crystal & space group & method & remark & result \\
\hline
L12 NbRu₃ & Pm-3m & r2SCAN with spin–orbit coupling & not checked against measurements & electron-phonon coupling strength λ 0.812; λ_tr 0.777; logarithmic mean phonon energy, ω_log 17.3 meV \\
α-MoSi2 & I4/mmm & RPBE & not checked against measurements & electron-phonon coupling strength λ 0.0957; λ_tr (∥ a) 0.0912; transport electron-phonon coupling constant λ_tr along c 0.0914; logarithmic mean phonon energy, ω_log 29.4 meV \\